DFT results

Task: estimate the MACE-MPA-0 (machine-learned potential) result for ZrNb5 in P2/m.
Answer: lowest zone-centre optic mode frequency (negative when imaginary) 69.43 cm^-1